Simulation summary

crystal	case	functional	remark	result
hydroxylated monoclinic ZrO2(-111), with 4.5 bridging OH per nm²	In atom (bonded to 3 C, and to O of the surface) of intact adsorbed InMe3, coverage 0.75 per nm²	PBEsol ΔSCF on r²SCAN+rVV10 geometries	its lab check passed, but had no case like this; its calibration, in a metal, may not carry over; a bond of the surface opens	In 3d5/2 BE (vs. E_vac of the adsorbate-free surface, one-point calibration to experiment) 448.46 eV
amorphous ternary oxide containing indium and gallium in a mole ratio of 1 to 5	O atom (bonded to 3 Ga; 2.77 Å from the defect) at an O vacancy (charge 0; the missing O was bonded to 3 Ga; nearest metals Ga at 1.5 Å, Ga at 1.7 Å, Ga at 1.9 Å, Ga at 3.6 Å and Ga at 3.6 Å)	DFT-r2SCAN	not checked against measurements; a learned potential made the glass; with the core hole its sign may differ	initial-state O 1s core-level shift (CLS) from the mean O binding energy in the defect-free film -0.49 eV; initial-state O 1s core-level shift (CLS) from the same atom's binding energy in the pristine structure -0.22 eV
amorphous ternary oxide containing gallium and zinc in a mole ratio of 1 to 1	O atom (bonded to 2 Ga and 1 Zn; 3.94 Å from the defect) at an O vacancy holding two H (charge +2; as one H on metal and a hydroxyl; the missing O was bonded to 2 Ga and 1 Zn; nearest metals Ga at 1.7 Å, Ga at 1.9 Å, Zn at 2.3 Å, Zn at 2.7 Å and Ga at 3.4 Å)	DFT-r2SCAN	not checked against measurements; a learned potential made the glass; without the cell's charged background, about 0.2 eV higher per unit of positive charge; with the core hole its sign may differ	initial-state O 1s core-level shift (CLS) from the mean O binding energy in the defect-free film 0.20 eV; initial-state O 1s core-level shift (CLS) from the same atom's binding energy in the pristine structure -0.03 eV
β-Si3N4(10-10) with 4.5 NH2 and 4.5 NH per nm²	band of the wag of NH2 bonded to Si (mixed with the motion of the slab's own bonds; 6 modes per cell) at the reacting site before the step N-H* + HfCl4 → N-HfCl3* + HCl, 1.3 nm² cell	r²SCAN+rVV10	not checked against measurements; less sure, as it couples to atoms that were held	surface-normal component of the infrared intensity per cell 170 km/mol
Ge(100)-(2×1), with one SH and one H on each dimer, and every SH on the same side of the row	reaction S-H* + ZnEt2 → S-ZnEt* + C2H6 (first ligand exchange), 1.28 nm² cell	HSE06-D3(BJ)//r²SCAN+rVV10	r2SCAN+rVV10 missed its lab check on barriers	activation barrier from the adsorbed state 0.59 eV; apparent barrier referenced to separated reactants -0.14 eV; Ea,rev (from adsorbed products) 2.00 eV; Ea,overall incl. desorption (largest energy increase from any state to a later one) 0.59 eV
gas-phase dissociative ionization e⁻ + GaCl2(NMe3) → GaCl(NMe3)⁺ + Cl + 2 e⁻	-	CCSD(T)//ωB97X-D3(BJ)	not checked against measurements	thermodynamic threshold energy at 0 K 10.35 eV
Ru(0001), with a quarter layer of O in hcp hollows (2×2)	band of the antisymmetric C-H stretch of CH3 bonded to N (mixed with the C-H stretch of CH3 bonded to N; the 3rd highest in wavenumber of 3 such; 2 modes per cell) at the reacting site after the step Hf(NMe2)4 → Hf(NMe2)3* + NMe2*, 1.0 nm² cell	r²SCAN+rVV10	such values missed their lab check in r2SCAN+rVV10; the product may have lower forms	ω_harm (lowest mode of the band) 2946 cm^-1; harmonic wavenumber of the highest mode in the band 2956 cm^-1
polar orthorhombic (Pca21) HfO2 with Ho on 6.25% of the cation sites and compensating vacancies on 1.56% of the O sites	stress-free, one quasi-random Hf30Ho2O63 cell	DFT-HSE06	not checked against measurements	average high-frequency dielectric constant ε∞ 4.36